{"compound": "(101) surface of α-cristobalite SiO2 bearing 2.4 trimethylsiloxy and 2.4 OH groups per square nanometer", "system": "Si atom (bonded to 2 F, and to O of the surface) of intact adsorbed SiF2, 0.61 nm⁻² coverage", "method": "PBEsol ΔSCF on r²SCAN+rVV10 geometries", "remark": "its lab check passed, but had no case like this; one of several forms of this termination; at best metastable, as a reacted form is lower", "BE(Si 2p3/2) relative to E_vac of the surface prior to adsorption (single-line experimental calibration) [eV]": 107.40, "Si 2p3/2 binding energy shift relative to the substrate peak [eV]": -0.19}
{"compound": "O-precovered Mo(110) (8.0 O per nm²) with adsorbed Mo(CH2CHCHCH2)", "system": "A = 1.12 nm²", "method": "rev-vdW-DF2", "remark": "this method missed its lab check on clean surfaces; it binds differently on the clean surface", "ΔE_ads relative to the clean surface (positive = weaker adsorption) [eV]": 1.54}
{"compound": "rhombohedral LaAlO3", "space_group": "R-3c", "system": "Mg on Al's site next to N on O's site, charge +2, C1 symmetry, local vibrational mode: the 2nd highest of 2 found about its light atoms", "method": "r2SCAN", "remark": "its lab check passed, but had no case like this", "harmonic wavenumber shift Δν for ¹⁵N-for-¹⁴N substitution at the defect's nitrogen atom [cm-1]": -5.8, "Δω_harm (¹⁶O → ¹⁸O at a nearby O site) [cm-1]": -26.5}
{"compound": "Ru(hfac)2(CO)2 adsorbed on Ru(0001) precovered with 5.0 H per nm²", "system": "1.59 nm² cell, hfac: hexafluoroacetylacetonate", "method": "rev-vdW-DF2", "remark": "the search may have missed a lower arrangement of the layer", "maximum C–F bond distance in the adsorbate [angstrom]": 1.39}
{"compound": "diamond cubic Si", "space_group": "Fd-3m", "system": "Se on Si's site next to interstitial Ni, charge +1, spin 1/2, about Cs symmetry, nucleus: Si with 1 Ni at 2.31 Å, 3 Si at 2.34 to 2.36 Å and 1 Se at 2.68 Å, 4.21 Å from the atom with the most spin, mean of 2 alike", "method": "DD-PBE0 on HSE06 geometries", "remark": "probably depends on the cell's size; the isotropic part lacks core polarization", "²⁹Si isotropic hyperfine coupling constant [MHz]": -10.9, "anisotropic ²⁹Si hyperfine constant b (A∥ = a + 2b) [MHz]": -9.56}
{"compound": "amorphous HfO2 with 6.7 OH groups/nm²", "system": "surface Hf atom (bonded to 6 O, and to I of the adsorbate; 3.1 Å below the adsorbate-free surface's top heavy atom) beside intact adsorbed SiI4, 0.84 nm⁻² coverage", "method": "r²SCAN ΔSCF on r²SCAN+rVV10 geometries", "remark": "its lab check passed, but had no case like this; one small patch, and a learned potential made the glass; its calibration, in a metal, may not carry over; at best metastable, as a reacted form is lower; less sure for a transition metal in a compound", "BE(Hf 4f7/2) relative to E_vac of the surface prior to adsorption (single-line experimental calibration) [eV]": 20.93}
{"compound": "clean (111) surface of platinum", "system": "C atom (in C9H15Pt; bonded to 3 H and Pt; 5.7 Å above the adsorbate-free surface's top heavy atom) of the adsorbed product of the step Pt(MeCp)Me3 → C9H15Pt* + H* (Pt(MeCp)Me3 dissociates at a C-H bond of the ring's methyl), 0.94 nm⁻² coverage", "method": "r²SCAN ΔSCF on r²SCAN+rVV10 geometries", "remark": "its lab check passed, but had no case like this; the program warned about the relaxation's electronic state; the product may have lower forms; a charge-transfer final state, so the main line may lie higher", "C 1s BE (vs. EF, one-point calibration to experiment) [eV]": 283.84}
{"compound": "free-standing (110) slab of monoclinic (P21/c) Hf0.5Zr0.5O2 with 8 cation layers", "system": "Hf/Zr in alternate layers, double-sided adsorption, 1 HCl per side, cell area 38 Å²", "method": "r²SCAN on r²SCAN+rVV10 geometries", "remark": "not checked against measurements; sensitive to the arrangement of H", "magnitude of the vacuum-level step across the film [eV]": 0.13}